Computed values

With r2SCAN with half a core hole, we obtain for an O atom (neighbours Zn at 1.92 Å (which has 4 O), Zn at 1.97 Å (5 O), Zn at 1.98 Å (5 O), In at 2.13 Å (6 O)) in amorphous InGaZnO_x (In/Ga/Zn molar ratio 3/1/1) (defect-free cell from quench 3, reconstructed into a lower-energy geometry, 1 eV spectral smearing, energy scale anchored to the experimental peak of ZnO) (remark: not checked against measurements; a learned potential made the glass) an oxygen K-edge photoabsorption cross section at peak 1 of 2 of 1.32 Mb and a σ_peak (O K-edge, 2nd of 2 peaks) of 0.92 Mb.
With r2SCAN with a full core hole, we obtain for an O atom (of a hydroxyl; neighbours Zn at 2.04 Å (which has 5 O), Ga at 2.17 Å (6 O), In at 2.32 Å (6 O); H at 0.986 Å; 0.99 Å from the defect) at interstitial H (charge +1; as a hydroxyl; nearest metals Zn at 2.2 Å, In at 2.6 Å, Ga at 2.7 Å, In at 2.8 Å and Ga at 2.9 Å) in amorphous form of InGaZnO4 (smeared by 1 eV, energy axis anchored to the peak position measured for ZnO) (remark: not checked against measurements; a learned potential made the glass) an oxygen K-edge photoabsorption cross section at peak 1 of 2 of 1.39 Mb and a σ_peak (O K-edge, 2nd of 2 peaks) of 1.21 Mb.
Calculations on an O atom (of a hydroxyl; neighbours Zn at 2.03 Å (which has 5 O), In at 2.11 Å (6 O), Zn at 2.23 Å (6 O); H at 0.967 Å; 0.97 Å from the defect) at interstitial H (charge +1; as a hydroxyl; nearest metals Zn at 2.4 Å, In at 2.4 Å, Zn at 2.5 Å, Zn at 2.7 Å and Zn at 2.7 Å) in amorphous InGaZnO_x (In/Ga/Zn molar ratio 1/3/2) (smeared by 1 eV, energy axis anchored to the peak position measured for ZnO) with r2SCAN with half a core hole (remark: not checked against measurements; a learned potential made the glass) yield an oxygen K-edge photoabsorption cross section at peak 1 of 3 of 1.04 Mb, a σ_peak (O K-edge, 2nd of 3 peaks) of 0.99 Mb and an absolute height of the 3rd of 3 oxygen K-edge absorption peaks of 1.12 Mb.
With r2SCAN with half a core hole, we obtain for an O atom (neighbours Ga at 1.82 Å (which has 4 O), In at 2.04 Å (4 O), In at 2.16 Å (5 O)) in amorphous indium gallium oxide with an atomic In:Ga ratio of 1:1 (defect-free cell from quench 2, reconstructed into a lower-energy geometry, 1 eV spectral smearing, energy scale anchored to the experimental peak of ZnO) (remark: not checked against measurements; a learned potential made the glass) an oxygen K-edge photoabsorption cross section at peak 1 of 3 of 1.13 Mb, a σ_peak (O K-edge, 2nd of 3 peaks) of 0.95 Mb and an absolute height of the 3rd of 3 oxygen K-edge absorption peaks of 0.51 Mb.
Calculations on an O atom (neighbours Ga at 1.85 Å (which has 3 O), Zn at 1.99 Å (4 O), In at 2.17 Å (5 O); 2.41 Å from the defect) at an O vacancy (charge 0; the missing O was bonded to 1 In, 2 Ga and 1 Zn; nearest metals Ga at 1.7 Å, Ga at 1.7 Å, Zn at 1.8 Å, In at 2.7 Å and Ga at 3.2 Å) in amorphous InGaZnO_x (In/Ga/Zn molar ratio 1/3/6) (smeared by 1 eV, energy axis anchored to the peak position measured for ZnO) with r2SCAN with a full core hole (remark: not checked against measurements; a learned potential made the glass) yield an oxygen K-edge photoabsorption cross section at peak 1 of 3 of 0.81 Mb, a σ_peak (O K-edge, 2nd of 3 peaks) of 0.99 Mb and an absolute height of the 3rd of 3 oxygen K-edge absorption peaks of 0.52 Mb.
With LAK with a full core hole on r2SCAN geometries, we obtain for an O atom (neighbours Ga at 1.81 Å (which has 4 O), In at 2.12 Å (5 O), In at 2.16 Å (5 O); 3.39 Å from the defect) at an O vacancy (charge 0; the missing O was bonded to 4 In; nearest metals In at 1.9 Å, In at 2.1 Å, In at 2.3 Å, In at 3.0 Å and Ga at 3.2 Å) in amorphous indium gallium oxide with an atomic In:Ga ratio of 3:1 (smeared by 1 eV, energy axis anchored to the peak position measured for ZnO) (remark: not checked against measurements; a learned potential made the glass; it may ionize in a larger cell) an oxygen K-edge photoabsorption cross section at peak 1 of 2 of 1.03 Mb and a σ_peak (O K-edge, 2nd of 2 peaks) of 0.73 Mb.
With r2SCAN with a full core hole, we obtain for an O atom (neighbours Ga at 1.84 Å (which has 4 O), Zn at 1.99 Å (4 O), In at 2.22 Å (6 O), In at 2.61 Å (5 O)) in amorphous InGaZnO_x (In/Ga/Zn molar ratio 4/2/3) (quenched structure 2, no defects, broadening of 1 eV, energy axis shifted so the ZnO peak matches experiment) (remark: not checked against measurements; a learned potential made the glass) an oxygen K-edge photoabsorption cross section at peak 1 of 2 of 1.19 Mb and a σ_peak (O K-edge, 2nd of 2 peaks) of 1.13 Mb.
With r2SCAN with half a core hole, we obtain for an O atom (neighbours Ga at 1.85 Å (which has 4 O), In at 2.11 Å (5 O), In at 2.13 Å (6 O)) in amorphous In-Ga-Zn oxide (In:Ga:Zn = 3:1:2) (defect-free, quenched sample 4, 1 eV broadening, energy scale calibrated to ZnO's measured peak) (remark: not checked against measurements; a learned potential made the glass) an oxygen K-edge photoabsorption cross section at peak 1 of 2 of 0.76 Mb and a σ_peak (O K-edge, 2nd of 2 peaks) of 1.44 Mb.
Calculations on an O atom (neighbours In at 2.11 Å (which has 5 O), In at 2.13 Å (6 O), In at 2.22 Å (5 O)) in amorphous indium zinc oxide with an atomic In:Zn ratio of 1:1 (quenched structure 4, no defects, broadening of 1 eV, energy axis shifted so the ZnO peak matches experiment) with LAK with a full core hole on r2SCAN geometries (remark: not checked against measurements; a learned potential made the glass) yield an oxygen K-edge photoabsorption cross section at peak 1 of 4 of 1.05 Mb, a σ_peak (O K-edge, 2nd of 4 peaks) of 0.73 Mb, an absolute height of the 3rd of 4 oxygen K-edge absorption peaks of 0.56 Mb and a cross section at the 4th of 4 maxima in the O K-edge XANES of 0.36 Mb.
With r2SCAN with half a core hole, we obtain for an O atom (neighbours In at 2.09 Å (which has 6 O), In at 2.11 Å (6 O), In at 2.24 Å (6 O), In at 2.25 Å (6 O)) in amorphous InGaZnO_x (In/Ga/Zn molar ratio 5/1/3) (quenched structure 1, no defects, broadening of 1 eV, energy axis shifted so the ZnO peak matches experiment) (remark: not checked against measurements; a learned potential made the glass) an oxygen K-edge photoabsorption cross section at peak 1 of 3 of 1.05 Mb, a σ_peak (O K-edge, 2nd of 3 peaks) of 0.79 Mb and an absolute height of the 3rd of 3 oxygen K-edge absorption peaks of 0.91 Mb.
Calculations on an O atom (of a hydroxyl; neighbours Zn at 2.01 Å (which has 4 O), In at 2.17 Å (5 O), Zn at 2.32 Å (5 O); H at 0.990 Å; 0.99 Å from the defect) at interstitial H (charge +1; as a hydroxyl; nearest metals Zn at 2.4 Å, Zn at 2.4 Å, In at 2.5 Å, Zn at 2.8 Å and In at 2.9 Å) in amorphous InGaZnO_x (In/Ga/Zn molar ratio 5/1/6) (smeared by 1 eV, energy axis anchored to the peak position measured for ZnO) with r2SCAN with a full core hole (remark: not checked against measurements; a learned potential made the glass) yield an oxygen K-edge photoabsorption cross section at peak 1 of 3 of 1.10 Mb, a σ_peak (O K-edge, 2nd of 3 peaks) of 1.04 Mb and an absolute height of the 3rd of 3 oxygen K-edge absorption peaks of 0.43 Mb.
Calculations on an O atom (neighbours Ga at 1.83 Å (which has 4 O), Zn at 1.92 Å (4 O), In at 2.28 Å (6 O)) in amorphous InGaZnO_x (In/Ga/Zn molar ratio 1/1/4) (defect-free cell from quench 2, reconstructed into a lower-energy geometry, 1 eV spectral smearing, energy scale anchored to the experimental peak of ZnO) with LAK with a full core hole on r2SCAN geometries (remark: not checked against measurements; a learned potential made the glass) yield an oxygen K-edge photoabsorption cross section at peak 1 of 3 of 1.03 Mb, a σ_peak (O K-edge, 2nd of 3 peaks) of 0.84 Mb and an absolute height of the 3rd of 3 oxygen K-edge absorption peaks of 0.40 Mb.
With r2SCAN with half a core hole, we obtain for an O atom (neighbours Zn at 1.98 Å (which has 5 O), In at 2.19 Å (5 O), In at 2.24 Å (6 O), In at 2.37 Å (6 O); 2.38 Å from the defect) at an O vacancy (charge +2; the missing O was bonded to 2 In and 1 Zn; nearest metals In at 2.1 Å, Zn at 2.2 Å, In at 2.6 Å, In at 3.3 Å and In at 3.4 Å) in amorphous InGaZnO_x (In/Ga/Zn molar ratio 10/1/1) (smeared by 1 eV, energy axis anchored to the peak position measured for ZnO) (remark: not checked against measurements; a learned potential made the glass) an oxygen K-edge photoabsorption cross section at peak 1 of 2 of 0.93 Mb and a σ_peak (O K-edge, 2nd of 2 peaks) of 1.02 Mb.
With LAK with a full core hole on r2SCAN geometries, we obtain for an O atom (of a hydroxyl; neighbours In at 2.19 Å (which has 5 O), In at 2.25 Å (5 O), In at 2.54 Å (6 O); H at 0.978 Å; 0.98 Å from the defect) at interstitial H (charge +1; as a hydroxyl; nearest metals In at 2.6 Å, In at 2.6 Å, In at 2.6 Å, In at 3.1 Å and In at 3.5 Å) in amorphous In2O3 (1 eV broadening, energy scale calibrated to ZnO's measured peak) (remark: not checked against measurements; a learned potential made the glass) an oxygen K-edge photoabsorption cross section at peak 1 of 2 of 1.66 Mb and a σ_peak (O K-edge, 2nd of 2 peaks) of 0.80 Mb.
With LAK with a full core hole on r2SCAN geometries, we obtain for an O atom (neighbours Ga at 1.84 Å (which has 4 O), Zn at 2.06 Å (5 O), Zn at 2.08 Å (5 O), Zn at 2.15 Å (4 O)) in amorphous InGaZnO_x (In/Ga/Zn molar ratio 1/1/2) (quenched structure 3, no defects, broadening of 1 eV, energy axis shifted so the ZnO peak matches experiment) (remark: not checked against measurements; a learned potential made the glass) an oxygen K-edge photoabsorption cross section at peak 1 of 2 of 1.13 Mb and a σ_peak (O K-edge, 2nd of 2 peaks) of 0.63 Mb.
With r2SCAN with a full core hole, we obtain for an O atom (neighbours Ga at 1.83 Å (which has 4 O), Ga at 1.85 Å (4 O), Zn at 1.99 Å (4 O); 3.11 Å from the defect) at an O vacancy (charge +2; the missing O was bonded to 3 Ga; nearest metals Ga at 2.5 Å, Ga at 2.6 Å, Ga at 2.8 Å, Zn at 3.5 Å and Ga at 3.6 Å) in amorphous InGaZnO_x (In/Ga/Zn molar ratio 1/2/1) (smeared by 1 eV, energy axis anchored to the peak position measured for ZnO) (remark: not checked against measurements; a learned potential made the glass; includes a lasting rearrangement of the glass) an oxygen K-edge photoabsorption cross section at peak 1 of 4 of 0.90 Mb, a σ_peak (O K-edge, 2nd of 4 peaks) of 1.21 Mb, an absolute height of the 3rd of 4 oxygen K-edge absorption peaks of 0.64 Mb and a cross section at the 4th of 4 maxima in the O K-edge XANES of 0.46 Mb.
Calculations on an O atom (neighbours Zn at 1.98 Å (which has 4 O), In at 2.06 Å (5 O), Zn at 2.07 Å (4 O), In at 2.17 Å (5 O); 3.47 Å from the defect) at an O vacancy (charge +2; the missing O was bonded to 1 In and 3 Zn; nearest metals Zn at 1.7 Å, In at 2.0 Å, Zn at 2.6 Å, Zn at 3.1 Å and Zn at 3.2 Å) in amorphous indium zinc oxide with an atomic In:Zn ratio of 1:3 (smeared by 1 eV, energy axis anchored to the peak position measured for ZnO) with LAK with a full core hole on r2SCAN geometries (remark: not checked against measurements; a learned potential made the glass) yield an oxygen K-edge photoabsorption cross section at peak 1 of 4 of 0.87 Mb, a σ_peak (O K-edge, 2nd of 4 peaks) of 0.99 Mb, an absolute height of the 3rd of 4 oxygen K-edge absorption peaks of 0.44 Mb and a cross section at the 4th of 4 maxima in the O K-edge XANES of 0.46 Mb.